Task: estimate the ωB97X-D3(BJ) result for gaseous SbCl2(NHtBu) (name: (tert-butylamido)dichloroantimony).
Answer: Hirshfeld charge on the Sb atom 0.47 e, least positive Hirshfeld charge on one Cl atom -0.23 e, most positive Hirshfeld charge on one Cl atom -0.19 e and Hirshfeld charge on the tert-butylamido ligand -0.06 e